Calculated properties

We ran PBE on YNi3Sn2 (P-62m, #189) and found that its theoretical band gap on the k-point mesh, which may exceed the true gap (0 if below 0.1 eV) is 0.00 eV.